Calculated properties

PW91 run on rhombohedral titanium vanadium ruthenium oxide (TiV2RuO6) [R3], +1% biaxial strain in the (0001) plane finished: net spin moment = 0.40 μB/atom
GW (G0W0 from PBE) run on trigonal Mo2S3Te [P3m1], +1.5% uniaxial strain along [0001] finished: calculated VBM–CBM gap = 0.86 eV